First-principles data

Q: What does DFT (PBE) give for Tl4GaCl5 (R-3m, no. 166)?
A: The magnetic moment is 0.00 μB per atom.

Q: What does DFT (PBE) give for Ho4Ni2InGe4 (C2/m, no. 12)?
A: The density is 9.01 g cm⁻³, the signed distance to the hull of all other phases (positive above) is -17 meV/atom and the electronic DOS g(EF) is 0.31 per eV per atom.

Task: estimate the PBEsol+DMFT at 600 K with a fixed double counting, paramagnetic result for RbMn3Co2In6 (P6/mmm) (double counting: fixed, kelvin: 600).
Answer: DMFT gap in the paramagnetic phase 0.0 eV, largest long-lived local moment along one axis in paramagnetic DMFT 3.7 μB and max. local √⟨m_z²⟩ (DMFT) 3.81 μB

Q: What does r2SCAN+U give for CoCrO(PO4) (C2/c, no. 15)?
A: The maximum altermagnetic spin splitting is 0.53 eV and the average altermagnetic spin splitting is 0.101 eV.